Simulation summary

Within optB88-vdW, CoVAl (I4mm) is found to have a density of states within about 0.2 eV of the Fermi level of 0.952 states/eV per atom and a mean Fermi velocity of 2.028 10⁵ m/s. ZrAl3-type Pd₃In (I4/mmm) was studied in LAK (remark: doubtful: the average over energy may be far from the value at the Fermi level itself, and can even change the other way), where its density of states within about 0.2 eV of the Fermi level equals 0.237 states/eV per atom. Within revTPSS, Rh3NiCu2 (P4mm) is found to have a density of states within about 0.2 eV of the Fermi level of 1.249 states/eV per atom. PdPbI₆ (R3̄m) was studied in r2SCAN-L (remark: doubtful: the average over energy may be far from the value at the Fermi level itself, and can even change the other way), where its density of states within about 0.2 eV of the Fermi level equals 0.496 states/eV per atom.